Computed values

[r2SCAN meta-GGA] NbVO5 [P4/nmm, No. 129]: bulk modulus = 94 GPa
[r2SCAN meta-GGA] CaZrO3 [R3c]: bulk modulus = 156 GPa; vs measured: CaZrO3 (Pnma): bulk modulus 154 GPa
[HSE06 hybrid DFT] Ag2ZnSiTe4 [I-4, No. 82]: calculated least direct gap = 1.52 eV, calculated band gap with spin-orbit coupling = 1.30 eV
[r2SCAN+rVV10] Ca2Bi2Se5 [P-3m1, No. 164], (0001)-oriented surface: ionization energy = 6.33 eV
[r2SCAN meta-GGA] MnCo5Al2 [I4/mmm]: density = 7.27 g/cm³, energy above competing phases = 39 meV/atom, cohesive energy = 4.55 eV/atom, states at Fermi level = 0.24 per eV per atom
[r2SCAN meta-GGA] Mg2CrN3 [Cmc2_1, No. 36]: density = 3.37 g/cm³, energy above competing phases = 26 meV/atom, cohesive energy = 4.40 eV/atom
[r2SCAN meta-GGA] Zn2ScSbO6 [R3, No. 146], (10-17)-oriented surface: surface energy = 1.50 J/m2
[r2SCAN meta-GGA] Sr3PbI8 [P6_3mc, No. 186], (0001)-oriented surface: surface energy = 0.16 J/m2
[r2SCAN meta-GGA] Sr5Al10Si14O48 [P1, No. 1]: bulk modulus = 78 GPa
[r2SCAN meta-GGA] L12 Ag3Au [Pm-3m]: density = 12.48 g/cm³, energy above competing phases = -4 meV/atom, cohesive energy = 3.07 eV/atom, states at Fermi level = 0.25 per eV per atom
[r2SCAN meta-GGA] Ca4Hf4O11 [Pm], (010) surface: surface energy = 1.15 J/m2
[r2SCAN+rVV10] Mg3TeO6 [R-3, No. 148], (01-12)-oriented surface, atoms: as cut: semilocal ionisation energy = 5.52 eV, semilocal electron affinity = 1.45 eV